Simulation summary

crystal  space group  method  remark  ω_max(Γ) [cm-1]
orthorhombic gallium selenide (Ga₂Se₅)  No. 18  r2SCANh  without LO-TO splitting  294
orthorhombic actinium gallium nitride (AcGaN₂)  No. 19  r2SCAN  without LO-TO splitting  628
triclinic HgGe₂Si₂O₇  No. 2  HSE06  without LO-TO splitting  1166
orthorhombic bismuth tantalum oxide (Bi₃TaO₇)  No. 63  r2SCANh  without LO-TO splitting  880
orthorhombic CaGeN₂  No. 33  r2SCAN  without LO-TO splitting  798
monoclinic praseodymium neodymium tungsten nitride (PrNdW₂N₆)  No. 11  r2SCANh  without LO-TO splitting  983
Zn(OH)2·H2O  Cc  r2SCAN  without LO-TO splitting  3446
InSb2S4Cl  C2/m  r2SCAN+rVV10  without LO-TO splitting  306